MgLa2GeO6 [R-3, rhombohedral], -3% biaxial strain in the (0001) plane, other dimensions held by TASK → mean electron mass 1.30 electron masses
C2MgN2Se2 [P2_1/c, monoclinic] by r²SCAN+D3(BJ) → mean electron mass 1.25 electron masses